Simulation summary

According to r²SCAN+D3(BJ), RhSeSO8 in Cm (remark: doubtful: it includes the strain energy of another functional's geometry) has an energy of mixing from RhS2O8 and RhSe2O8 in the C2/m structure of 3.073 meV/atom.